Ti4Ni2P3 in Amm2, (010) surface, 10.7 Å film; HSE06; density of states within about 0.2 eV of the Fermi level: 0.504 states/eV per atom
Y5Ir4In in P4/mmm, (110) surface, 7.1 Å film; r²SCAN (remark: doubtful); density of states within about 0.2 eV of the Fermi level: 0.491 states/eV per atom
NiWTi2 in P4/mmm, No. 123, (110) facet, d_slab = 8.8 Å; r²SCAN; density of states within about 0.2 eV of the Fermi level: 1.137 states/eV per atom
Mo4W2Ta in Cm, No. 8, (010) facet, d_slab = 6.3 Å; HSE12s; density of states within about 0.2 eV of the Fermi level: 0.702 states/eV per atom